Simulation summary

* Ir₂In₃ (P-3m1, No. 164): r2SCAN intraband plasma frequency 5.38 eV, vF,rms 5.87 ×10⁵ m/s, bulk resistivity × electron mean free path 10.8 ×10⁻¹⁶ Ω m², plasma frequency along the direction where it is lowest 4.14 eV, largest intraband plasma frequency 5.90 eV, resistivity scaling figure of merit ρλ for the best axis 9.10 ×10⁻¹⁶ Ω m²
* Zr₂CoP (Amm2, No. 38): r2SCAN intraband plasma frequency 1.90 eV, vF,rms 1.91 ×10⁵ m/s, bulk resistivity × electron mean free path 29.1 ×10⁻¹⁶ Ω m², plasma frequency along the direction where it is lowest 1.68 eV, largest intraband plasma frequency 2.16 eV, resistivity scaling figure of merit ρλ for the best axis 24.0 ×10⁻¹⁶ Ω m²
* BaPt₆Sb₄ (I-42m, No. 121): r2SCAN intraband plasma frequency 3.31 eV, vF,rms 4.69 ×10⁵ m/s, bulk resistivity × electron mean free path 22.8 ×10⁻¹⁶ Ω m², plasma frequency along the direction where it is lowest 3.10 eV, largest intraband plasma frequency 3.69 eV, resistivity scaling figure of merit ρλ for the best axis 19.0 ×10⁻¹⁶ Ω m²
* In₂CrCl₄ (I4/mmm, No. 139): r2SCAN+U+rVV10 intraband plasma frequency 1.62 eV, vF,rms 5.16 ×10⁵ m/s, bulk resistivity × electron mean free path 101 ×10⁻¹⁶ Ω m², plasma frequency along the direction where it is lowest 0.20 eV, largest intraband plasma frequency 1.98 eV, resistivity scaling figure of merit ρλ for the best axis 67.8 ×10⁻¹⁶ Ω m²
* YIrIn (P-62m, No. 189): r2SCAN intraband plasma frequency 3.21 eV, vF,rms 3.82 ×10⁵ m/s, bulk resistivity × electron mean free path 19.7 ×10⁻¹⁶ Ω m², plasma frequency along the direction where it is lowest 2.60 eV, largest intraband plasma frequency 4.16 eV, resistivity scaling figure of merit ρλ for the best axis 11.6 ×10⁻¹⁶ Ω m²
* HfGe (Pnma, No. 62): r2SCAN intraband plasma frequency 2.56 eV, vF,rms 5.26 ×10⁵ m/s, bulk resistivity × electron mean free path 41.4 ×10⁻¹⁶ Ω m², plasma frequency along the direction where it is lowest 2.44 eV, largest intraband plasma frequency 2.66 eV, resistivity scaling figure of merit ρλ for the best axis 38.4 ×10⁻¹⁶ Ω m²
* Nb₃Al₃C (Fd-3m, No. 227): r2SCAN intraband plasma frequency 2.55 eV, vF,rms 3.14 ×10⁵ m/s, bulk resistivity × electron mean free path 24.9 ×10⁻¹⁶ Ω m²
* Ta2Ru3In (P4/mmm): r2SCAN intraband plasma frequency 3.27 eV, vF,rms 3.68 ×10⁵ m/s, bulk resistivity × electron mean free path 18.4 ×10⁻¹⁶ Ω m², plasma frequency along the direction where it is lowest 0.99 eV, largest intraband plasma frequency 3.94 eV, resistivity scaling figure of merit ρλ for the best axis 12.8 ×10⁻¹⁶ Ω m²
* La6YSc (P4/mmm): r2SCAN intraband plasma frequency 3.06 eV, vF,rms 3.34 ×10⁵ m/s, bulk resistivity × electron mean free path 18.6 ×10⁻¹⁶ Ω m², plasma frequency along the direction where it is lowest 1.95 eV, largest intraband plasma frequency 3.48 eV, resistivity scaling figure of merit ρλ for the best axis 14.4 ×10⁻¹⁶ Ω m²
* SrPdAuGa₂ (I-4m2, No. 119): r2SCAN intraband plasma frequency 5.42 eV, vF,rms 7.72 ×10⁵ m/s, bulk resistivity × electron mean free path 13.5 ×10⁻¹⁶ Ω m², plasma frequency along the direction where it is lowest 5.11 eV, largest intraband plasma frequency 5.57 eV, resistivity scaling figure of merit ρλ for the best axis 12.2 ×10⁻¹⁶ Ω m²
* Ca₃RhC₄ (C2/m, No. 12): r2SCAN intraband plasma frequency 2.53 eV, vF,rms 3.80 ×10⁵ m/s, bulk resistivity × electron mean free path 30.5 ×10⁻¹⁶ Ω m², plasma frequency along the direction where it is lowest 1.54 eV, largest intraband plasma frequency 2.99 eV, resistivity scaling figure of merit ρλ for the best axis 22.2 ×10⁻¹⁶ Ω m²
* LaSnBi₃ (Pbcm, No. 57): r2SCAN+rVV10 intraband plasma frequency 4.00 eV, vF,rms 7.13 ×10⁵ m/s, bulk resistivity × electron mean free path 25.2 ×10⁻¹⁶ Ω m², plasma frequency along the direction where it is lowest 1.41 eV, largest intraband plasma frequency 5.26 eV, resistivity scaling figure of merit ρλ for the best axis 15.5 ×10⁻¹⁶ Ω m²